First-principles data

r2SCAN+U gives orthorhombic WMoO4 (space group Cmmm, No. 65) (temperature: 300 K) a κL of 39 W m-1 K-1, a lattice thermal conductivity without isotope scattering of 41 W m-1 K-1, a lattice thermal conductivity at a grain size of 100 nm of 21 W m-1 K-1, a phonon thermal diffusivity Dph of 15 mm²/s, a ρc_v of 2.62 MJ/(m³ K) and a heat-capacity-weighted anharmonic linewidth (% of frequency) of 0.85.
r²SCAN gives tetragonal Be3P2 (space group P42/nmc, No. 137) (temperature: 300 K) a κL of 18 W m-1 K-1, a lattice thermal conductivity without isotope scattering of 18 W m-1 K-1, a lattice thermal conductivity at a grain size of 100 nm of 11 W m-1 K-1, a phonon thermal diffusivity Dph of 7.5 mm²/s, a ρc_v of 2.37 MJ/(m³ K) and a heat-capacity-weighted anharmonic linewidth (% of frequency) of 1.1.
r2SCAN+U predicts that NiIn2GeO6 (space group R3) (at 600 K) has a κL of 5.0 W m-1 K-1, a lattice thermal conductivity without isotope scattering of 5.0 W m-1 K-1, a lattice thermal conductivity at a grain size of 100 nm of 3.5 W m-1 K-1, a phonon thermal diffusivity Dph of 1.4 mm²/s, a ρc_v of 3.51 MJ/(m³ K) and a heat-capacity-weighted anharmonic linewidth (% of frequency) of 3.8.
r²SCAN gives La2MgTiO6 (space group P21/c) (at 300 K) a lattice thermal conductivity κL in the a direction of 4.7 W m-1 K-1, a κL along b of 3.8 W m-1 K-1 and a lattice thermal conductivity along the c axis of 4.7 W m-1 K-1.